DFT results

- tetragonal Ti$_4$CN$_3$ (No. 123), (110) surface plane, 10.6 Å thin film: DFT-PBEsol surface formation energy 1.59 J m-2
- hexagonal Sn$_2$Hf (No. 180), (0001) surface plane, 10.3 Å thin film: DFT-PBEsol (remark: doubtful: it includes the strain energy of another functional's geometry) surface formation energy 1.39 J m-2
- W2MoGe2Si4 (Fmm2), (100) surface, 9.2 Å film: PET-OMAD-S (machine-learned potential) surface formation energy 1.99 J m-2
- MgHg2S2Se (P3m1), (11-20) surface, 6.3 Å film: DFT-PBEsol surface formation energy 0.35 J m-2
- orthorhombic FeCrAs$_2$ (No. 26), (010) surface plane, 6.0 Å thin film: DFT-PBEsol surface formation energy 2.01 J m-2
- orthorhombic PtHfSi (No. 62), (110) surface plane, 10.0 Å thin film: DFT-r2SCAN (remark: doubtful: it includes the strain energy of another functional's geometry) surface formation energy 2.27 J m-2
- orthorhombic ZnMgF$_4$ (No. 65), (100) surface plane, 13.4 Å thin film: SevenNet-l3i5+D3(BJ) (machine-learned potential) surface formation energy 0.65 J m-2
- orthorhombic Ga$_3$NAs$_2$ (No. 44), (100) surface plane, 5.6 Å thin film: DFT-PBEsol surface formation energy 0.74 J m-2
- chalcopyrite ZnGeP$_2$, (110) surface plane, 5.8 Å thin film: PET-OMat-S+D3(BJ) (machine-learned potential) surface formation energy 1.05 J m-2
- TiCrO4 (Cmmm), (010) surface, 6.5 Å film: DFT-PBE surface formation energy 0.35 J m-2
- orthorhombic NiIrGe$_2$ (No. 31), (100) surface plane, 5.4 Å thin film: DFT-PBE surface formation energy 1.50 J m-2
- trigonal AlInN$_2$ (No. 156), (11-20) surface plane, 6.6 Å thin film: DFT-PBEsol surface formation energy 1.52 J m-2
- orthorhombic BiSeI (No. 62), (010) surface plane, 6.3 Å thin film: DFT (LDA) (remark: doubtful: it includes the strain energy of another functional's geometry) surface formation energy 0.46 J m-2
- orthorhombic CoMnP (No. 62), (010) surface plane, 6.8 Å thin film: SevenNet-l3i5 (machine-learned potential) surface formation energy 2.02 J m-2
- orthorhombic RuWP$_2$ (No. 31), (010) surface plane, 11.6 Å thin film: DFT-PBEsol surface formation energy 2.37 J m-2
- ε-In$_2$S$_3$, (0001) surface plane, 11.7 Å thin film: DFT-PBE (remark: doubtful: it includes the strain energy of another functional's geometry) surface formation energy 0.11 J m-2
- orthorhombic Pd$_3$Ir$_2$ (No. 71), (001) surface plane, 20.3 Å thin film: MACE-MPA-0 (machine-learned potential) surface formation energy 1.75 J m-2
- rhombohedral AlGaP$_2$ (No. 160), (11-20) surface plane, 3.9 Å thin film: DFT-PBE (remark: doubtful: it includes the strain energy of another functional's geometry) surface formation energy 0.67 J m-2
- tetragonal Pt$_2$YSi$_2$ (No. 129), (100) surface plane, 8.4 Å thin film: DFT-PBE surface formation energy 1.26 J m-2
- trigonal Cd$_2$SSe (No. 156), (11-20) surface plane, 6.4 Å thin film: revPBE+D3(BJ) (remark: doubtful: it includes the strain energy of another functional's geometry) surface formation energy 0.53 J m-2
- rhombohedral RbO$_3$Br (No. 160), (11-20) surface plane, 6.1 Å thin film: MACE-MPA-0 (machine-learned potential) surface formation energy 0.17 J m-2
- monoclinic HfZrO$_4$ (No. 13), (001) surface plane, 10.6 Å thin film: DFT-PBEsol surface formation energy 1.29 J m-2
- orthorhombic WTa (No. 65), (010) surface plane, 4.6 Å thin film: PET-MAD-S 1.6 (machine-learned potential) surface formation energy 2.97 J m-2
- monoclinic GaInN$_2$ (No. 8), (010) surface plane, 5.0 Å thin film: DFT (LDA) (remark: doubtful: it includes the strain energy of another functional's geometry) surface formation energy 1.82 J m-2